Compound & Symmetry & System & Theory & Remark & Result & lab value \\
\hline
Ca$_2$Ge$_4$PdPt$_3$ & P$\bar{4}$m2 & neutral germanium vacancy (V$_{\mathrm{Ge}}$) (site 1 of 3), relative to the pure elements, supercell of 30 atoms & r²SCAN & doubtful & formation enthalpy 1.14 eV & - \\
V2WMo2 & R-3m & - & PBEsol & - & elastic stiffness coefficient c$_{33}$ 355.7 GPa; elastic stiffness coefficient c$_{44}$ 118.5 GPa; ν (Hill average) 0.330; aggregate compressional wave velocity V$_P$ 5.926 km/s; transverse elastic wave velocity in the polycrystal 2.985 km/s; Debye temperature from elastic constants 409.7 K & - \\
HoRbS$_2$ & R$\bar{3}$m & (11$\bar{2}$0) face, 6.0-Å-thick slab & SevenNet-l3i5 (machine-learned potential) & not the ground state & surface energy σ 0.66 J/m² & - \\
Sc3FeSi3 & C2/m & Co substituting for Fe, 1 in 6 & r2SCAN+rVV10 & - & substitutional energy -0.68 eV & - \\
AuIrTi$_4$ & P4/mmm & - & MACE-MPA-0 (machine-learned potential) & - & V/N 16.2 Å3/atom & - \\
Ba2MgCu2 & P4/mbm & neutral Ba vacancy, 40-atom cell, from the pure elements & N12 & doubtful: it includes the strain energy of another functional's geometry & formation enthalpy 2.32 eV & - \\
Zn3S2Se & I-4m2 & neutral S-on-Se antisite, 30-atom cell, from the pure elements & SevenNet-l3i5 (machine-learned potential) & - & formation enthalpy -0.21 eV & - \\
CuIrSrZn & R3m & (11$\bar{2}$0) face, 4.3-Å-thick slab & r²SCAN & - & calculated band-gap energy 0.00 eV & - \\
ordered Ga$_{0.75}$Al$_{0.25}$P$_{0.5}$Sb$_{0.5}$ & R3m & cadmium replacing gallium (Cd$_{\mathrm{Ga}}$) (site 1 of 3), 1 in every 12 substituted & SOGGA & doubtful: it includes the strain energy of another functional's geometry & substitutional energy 0.29 eV & - \\
lutetium sesquitelluride & R$\bar{3}$ & (11$\bar{2}$0) face, 11.0-Å-thick slab & optB88-vdW & doubtful: it includes the strain energy of another functional's geometry & surface energy σ 0.69 J/m² & - \\
indium monoantimonide & Cmcm & cobalt replacing indium (Co$_{\mathrm{In}}$) (site 1 of 2), Co doping level: 16.7% & r²SCAN & doubtful: the cells may differ in a second way, such as a distortion that only some of them made, so their differences needn't come from the stated change & density of states N(E) averaged over approximately E$_F$ ± 0.4 eV 0.472 states/eV per atom & - \\
NiPS & Pca2$_1$ & (100) face, 10.9-Å-thick slab & PBEsol & - & surface energy σ 0.59 J/m² & - \\
ordered Hg$_{0.75}$Cd$_{0.25}$Se$_{0.25}$S$_{0.25}$Te$_{0.5}$ & Pm & - & r²SCAN & - & V/N 31.5 Å3/atom & - \\
CoGeTe & Pbca & (001) face, 5.5-Å-thick slab & WC & doubtful: the gap is so narrow that the bands may be crossed or inverted & calculated minimum direct band gap 0.104 eV & bulk CoGeTe (orthorhombic, Pbca): band gap = 0.6 eV (approximate) \\
AgAuSn8 & C222 & - & LDA (VWN) & - & density of states N(E) averaged over approximately E$_F$ ± 0.4 eV 0.439 states/eV per atom & - \\
Co$_8$Ni$_4$TaTi$_2$W & Fmm2 & - & EAM (force field) & - & Debye temperature from elastic constants 350.7 K & - \\
Ca$_6$OSn$_2$ & Fm$\bar{3}$m & neutral tin vacancy (V$_{\mathrm{Sn}}$), supercell size: 36 atoms & HSE06 & doubtful: the moment doesn't fit the electron count, so bands are partly filled on this k-mesh & calculated max. energy gap near E$_F$ 0.291 eV; calculated gap between the highest occupied and lowest unoccupied levels 0.000 eV; total spin magnetic moment of the cell 1.5 μB; largest local spin magnetic moment μ$_{spin}$ 0.019 μB & - \\
CuGaPt$_2$ & I4/mmm & (100) face, 6.0-Å-thick slab & PBEsol & - & surface energy σ 1.90 J/m² & - \\
alpha-Ta2C & P-3m1 & Sn substituting for Ta, 1 in 18 & SCAN+rVV10 & - & density of states N(E) averaged over approximately E$_F$ ± 0.4 eV 0.261 states/eV per atom & - \\
HgPbSe$_6$Sn$_4$ & C2/m & - & PET-MAD-S 1.6 (machine-learned potential) & - & ΔE$_f$ -0.41 eV atom⁻¹ & - \\
FeGe$_3$Ir$_4$La$_2$ & P$\bar{4}$m2 & neutral germanium-on-iridium antisite (Ge$_{\mathrm{Ir}}$) (site 2 of 3), supercell size: 30 atoms & PBEsol & not the ground state & density of states N(E) averaged over approximately E$_F$ ± 0.4 eV 0.662 states/eV per atom; spin polarization near E$_F$ -9.88 %; total spin magnetic moment of the cell 7.566 μB; largest local spin magnetic moment μ$_{spin}$ 2.542 μB & - \\
Sn3GeSi2 & I-4m2 & - & HSE06 & - & calculated band-gap energy 0.83 eV & - \\
CaScPt2Ga2 & P-3m1 & neutral Pt-on-Ga antisite, 36-atom cell & r²SCAN & - & density of states N(E) averaged over approximately E$_F$ ± 0.4 eV 0.537 states/eV per atom & - \\
Co$_6$Fe$_2$NiY$_3$ & C2/m & neutral yttrium-on-cobalt antisite (Y$_{\mathrm{Co}}$), supercell size: 36 atoms & r²SCAN & - & density of states N(E) averaged over approximately E$_F$ ± 0.4 eV 0.844 states/eV per atom; spin polarization near E$_F$ -46.44 %; total spin magnetic moment of the cell 37.28 μB; largest local spin magnetic moment μ$_{spin}$ 2.852 μB & - \\